Calculated properties

r²SCAN+SOC run on BaCaSb (space group P4/nmm) finished: density of states within about 0.4 eV of the Fermi level = 1.119 states/eV per atom
r2SCAN meta-GGA run on CsCl-type AlFe, hafnium-on-iron substitution, 1/16 substitution (remark: doubtful) finished: density of states within about 0.4 eV of the Fermi level = 0.510 states/eV per atom, spin polarisation near the Fermi level = -44.80 %, net spin moment of the cell = 21.01 μB, largest spin moment on one atom = 2.574 μB
r2SCAN meta-GGA run on BiCo3La3 (space group P63/m) finished: density of states within about 0.4 eV of the Fermi level = 0.952 states/eV per atom, spin polarisation near the Fermi level = -46.17 %, largest spin moment on one atom = 1.669 μB
DFT (PBEsol) run on rhombohedral O3V2, indium-on-vanadium substitution, 1/16 substitution (remark: doubtful) finished: density of states within about 0.4 eV of the Fermi level = 0.653 states/eV per atom, spin polarisation near the Fermi level = 23.18 %, net spin moment of the cell = 9.488 μB, largest spin moment on one atom = 1.204 μB
MS1 run on Ti3B2 (space group P4/mbm), Zr substituting for Ti (12-fold site), 1 in 18 finished: density of states within about 0.4 eV of the Fermi level = 0.892 states/eV per atom
r²SCAN+rVV10 run on ordered VCl1.5Br1.5 (space group P-62m) finished: density of states within about 0.4 eV of the Fermi level = 0.501 states/eV per atom, spin polarisation near the Fermi level = 99.97 %, largest spin moment on one atom = 1.928 μB
HSE06 hybrid DFT run on AlCaCu2 (space group P63/mmc), neutral antisite copper on the aluminum sublattice, simulation box of 32 atoms finished: density of states within about 0.4 eV of the Fermi level = 0.371 states/eV per atom
DFT (PBEsol) run on O8Ti3W (space group C2/m), neutral titanium vacancy defect (site 2 of 2), simulation box of 36 atoms finished: density of states within about 0.4 eV of the Fermi level = 0.361 states/eV per atom, net spin moment of the cell = 0.000 μB, largest spin moment on one atom = 0.000 μB
r²SCAN+SOC run on LaPdPt4 (space group P-6m2) finished: density of states within about 0.4 eV of the Fermi level = 0.641 states/eV per atom
r2SCAN meta-GGA run on ordered HfTa0.5Nb1.5C3 (space group P-3m1) finished: density of states within about 0.4 eV of the Fermi level = 0.308 states/eV per atom
r2SCAN meta-GGA run on CuGe2P3 (space group Imm2), neutral native phosphorus interstitial, simulation box of 30 atoms finished: density of states within about 0.4 eV of the Fermi level = 0.130 states/eV per atom
AM05 run on AgTe8V4 (space group I-4m2), iodine-on-tellurium substitution (4-fold site), 1/16 substitution finished: density of states within about 0.4 eV of the Fermi level = 0.595 states/eV per atom, spin polarisation near the Fermi level = 11.69 %, net spin moment of the cell = 12.68 μB, largest spin moment on one atom = 1.592 μB